Calculated properties

According to r²SCAN+rVV10, the reaction SiH2* → SiH* + H* (decomposition of an adsorbed fragment; the group's H moves to a surface Si atom that is two bonds from its site) bridging the two atoms of one dimer (Si and Si) on otherwise clean Si(001)-2×1, with one Ge atom just under the site (2.36 nm² cell) (remark: the path was followed in a higher electronic state) has a zero-point correction to the reaction energy of -0.02 eV. At the r²SCAN+rVV10 level, the etch step (*Ge)SiCl3 + Cl2(g) → *GeCl + SiCl4(g) (Cl2 breaking the last Si-Ge back bond; once the site has reacted with 2 Cl2; Ge in place of three of the site's Si neighbours) on (2×1) Si(100) with Cl on every dimer atom, one each (surface unit cell of 1.18 nm²) (remark: includes the strain of a crowded layer) shows a zero-point correction to the reaction energy (from the separated reactants to the separated products) of 0.03 eV. According to r²SCAN+rVV10, the reaction SiHSiH3(g) + H* → SiH2(SiH3)* (insertion in a surface bond) at a surface Ge atom on H-covered Ge(110) (1.36 nm² cell) (remark: a structure isn't fully relaxed) has a zero-point correction to the reaction energy (from the separated reactants to the product) of 0.13 eV. According to r²SCAN+rVV10, the reaction Cl* + H* → HCl(g) (recombinative desorption) at the two atoms of one dimer (Si-Cl and Si-H) on Si(001)-(2×1) with H on the surrounding sites and one C atom in the nearest non-bonded equivalent top-layer site (surface cell area 2.36 nm²) has a zero-point correction to the reaction energy (to the separated products) of -0.08 eV.